Computed values

crystal & symmetry & case & functional & remark & result \\
\hline
langasite-type La$_3$Ga$_5$HfO$_{14}$ & - & interstitial Li & r2SCAN, against HSE06's band edges & - & defect's donor level, below the conduction-band bottom 0.20 eV; defect's deepest level, from the nearer band edge 0.20 eV \\
Be$_2$SnGeP$_4$ & I-4 & substitutional Co on the Sn site & r2SCAN, against HSE06's band edges & - & defect's donor level, below the conduction-band bottom 1.46 eV; defect's acceptor level, above the valence-band top 0.59 eV; defect's deepest level, from the nearer band edge 0.62 eV \\
Y$_3$BiO$_6$ & R-3 & substitutional Ta on the Y site & r2SCAN, against HSE06's band edges & - & defect's donor level, below the conduction-band bottom 1.42 eV; defect's acceptor level, above the valence-band top 2.42 eV; defect's deepest level, from the nearer band edge 1.42 eV \\
Ga$_2$SiS & I-42d & substitutional Ca on the Ga site & r2SCAN, against HSE06's band edges & - & defect's donor level, below the conduction-band bottom 1.44 eV; defect's acceptor level, above the valence-band top 1.02 eV; defect's deepest level, from the nearer band edge 1.02 eV \\
thoreaulite (SnTa$_2$O$_6$) & - & interstitial N & r2SCAN, against HSE06's band edges & - & defect's donor level, below the conduction-band bottom 2.09 eV; defect's acceptor level, above the valence-band top 1.10 eV; defect's deepest level, from the nearer band edge 1.48 eV \\
Sr$_2$AuP & P2$_1$/m & substitutional Co on the Au site & r2SCAN+rVV10, against HSE06's band edges & - & defect's donor level, below the conduction-band bottom 0.24 eV; defect's deepest level, from the nearer band edge 0.59 eV \\
Ca2MgO3 & P-3m1 & interstitial Zn & r2SCAN, against HSE06's band edges & - & defect's donor level, below the conduction-band bottom 0.48 eV; defect's deepest level, from the nearer band edge 1.49 eV \\
ordered GaSb$_{0.75}$As$_{0.25}$ & P-43m & interstitial Mg & a hydrogen-like model (on r2SCAN+rVV10's band mass) & a hydrogen-like estimate & defect's donor level, below the conduction-band bottom 0.01 eV; defect's deepest level, from the nearer band edge 0.04 eV \\
Be$_2$Sn$_2$AsP$_3$ & C2 & substitutional Bi on the Sn site & r2SCAN, against HSE06's band edges & - & defect's donor level, below the conduction-band bottom 0.87 eV; defect's acceptor level, above the valence-band top 1.14 eV; defect's deepest level, from the nearer band edge 0.61 eV; peak of the defect's emission 0.71 eV; defect's classical barrier to capture 0.82 eV \\
AgMg$_2$AlTe$_4$ & I-42m & interstitial Cl & r2SCAN+rVV10, against HSE06's band edges & - & defect's donor level, below the conduction-band bottom 1.86 eV; defect's acceptor level, above the valence-band top 0.82 eV; defect's deepest level, from the nearer band edge 0.82 eV \\
InGa3O6 & P-1 & Sc on Ga's site & r2SCAN, against HSE06's band edges & - & defect's donor level, below the conduction-band bottom 3.06 eV; defect's deepest level, from the nearer band edge 0.70 eV \\
SiSeS & P21/c & Sb on Se's site & r2SCAN+rVV10, against HSE06's band edges & - & defect's donor level, below the conduction-band bottom 2.41 eV; defect's acceptor level, above the valence-band top 2.41 eV; defect's deepest level, from the nearer band edge 1.29 eV \\
La$_3$SnO$_6$ & R-3 & substitutional Sr on the La site & r2SCAN, against HSE06's band edges & - & defect's donor level, below the conduction-band bottom 1.63 eV; defect's acceptor level, above the valence-band top 1.67 eV; defect's deepest level, from the nearer band edge 1.63 eV \\
MgP$_2$ & Pna2$_1$ & substitutional Nb on the P site & r2SCAN, against HSE06's band edges & - & defect's donor level, below the conduction-band bottom 1.40 eV; defect's acceptor level, above the valence-band top 0.65 eV; defect's deepest level, from the nearer band edge 0.65 eV; peak of the defect's emission 0.99 eV; defect's classical barrier to capture 0.87 eV \\
Ga2Ti2O7 & P21/c & Sc on Ti's site & r2SCAN, against HSE06's band edges & - & defect's donor level, below the conduction-band bottom 3.55 eV; defect's acceptor level, above the valence-band top 1.52 eV; defect's deepest level, from the nearer band edge 1.52 eV \\
SiO$_2$ & Ibam & substitutional Sb on the Si site & r2SCAN, against HSE06's band edges & - & defect's donor level, below the conduction-band bottom 4.29 eV; defect's acceptor level, above the valence-band top 4.01 eV; defect's deepest level, from the nearer band edge 3.62 eV \\